Computed values

crystal	symmetry	case	method	remark	result
TiNbAl intermetallic	P63/mmc	-	MACE-MPA-0 (machine-learned potential)	-	G_VRH 73.84 GPa; modulus of elasticity (Hill average) 192.6 GPa; elastic stiffness coefficient c11 277.0 GPa; elastic stiffness coefficient c12 132.0 GPa; elastic stiffness coefficient c13 87.47 GPa; elastic stiffness coefficient c33 304.3 GPa
MgHfPd2 intermetallic	Fm-3m	Mn_{Hf} defect, 1 in 8	r2SCAN	-	substitution energy 0.58 eV
KBa2BiO5	Immm	(010) surface, 12.9 Å film	HISS+SOC	-	calculated band gap 3.10 eV
Sc4NiCu2Ga	R-3m	-	HSE06	doubtful: it includes the strain energy of another functional's geometry	E_f -0.46 eV per atom
Al2In3P3Sb2(11-20)	R3m	4.2 Å film	HSE06	-	E_vac − E_VBM 5.74 eV
Ga2Al3BSb2As4	Cm	-	r2SCAN	-	E_f -0.22 eV per atom
Al3InN3P	P3m1	-	r2SCAN	-	near-Fermi-level density of states (DOS, window half-width ≈ 0.4 eV) 0.062 states/eV per atom
CdZn3S3Te	P3m1	neutral Zn vacancy (site 3 of 6), 48-atom cell	r2SCAN	doubtful	total spin magnetic moment of the cell 0.126 μB; largest on-site spin moment 0.039 μB
AlB2N3	Pm	neutral N interstitial, 48-atom cell	r2SCAN	-	max. displacement of host atoms 0.490 angstrom
Pd3Ag2Sn intermetallic	C2/m	-	HSE06	-	near-Fermi-level density of states (DOS, window half-width ≈ 0.4 eV) 0.241 states/eV per atom
Zr2TiIr2RhIn3	Amm2	-	rMS-RPBEl	doubtful: it includes the strain energy of another functional's geometry	excess enthalpy over a mechanical mixture of P-62m Zr3Ir2RhIn3 and P-62m Ti3Ir2RhIn3 12.62 meV/atom
austenite (iron)	-	Ge_{Fe} defect, 1 in 27	BEEF-vdW	doubtful	total spin magnetic moment of the cell 66.1 μB